DFT results

According to r2SCAN meta-GGA, double perovskite NbErBa₂O₆ has a highest NQR line (O) of 0.195 MHz.
According to r2SCAN meta-GGA, Zr7Co2Rh2 [Imm2] has a resistivity times mean free path along worst axis of 66.8 ×10⁻¹⁶ Ω m².